DFT results

| Crystal | Space group | Case | Functional | Mean κ_lat (T = 300 K) [W m⁻¹ K⁻¹] | Lattice contribution to the thermal conductivity normal to the c axis at 300 K [W m⁻¹ K⁻¹] | Lattice thermal conductivity parallel to c (300 K) [W m⁻¹ K⁻¹] | Average lattice thermal conductivity of the isotopically pure crystal at 300 K [W m⁻¹ K⁻¹] |
|---|---|---|---|---|---|---|---|
| ordered In0.5Al0.5N | R-3m | under 12 GPa pressure | PET-OMat-S (machine-learned potential) | 17.12 | 17.44 | 16.48 | 17.14 |
| ordered Ga0.5Al0.5N | R-3m | +1.6% [11-20] uniaxial strain | PET-OMat-S (machine-learned potential) | 11.34 | 11.59 | 10.85 | 11.39 |
| wurtzite MgSe | P63mc | - | PET-OMat-S (machine-learned potential) | 18.66 | 17.72 | 20.54 | 20.05 |
| Al6AsP5 | P-4m2 | +0.8% [001] uniaxial strain | PET-MAD-S 1.6 (machine-learned potential) | 55.79 | 65.43 | 36.51 | 55.79 |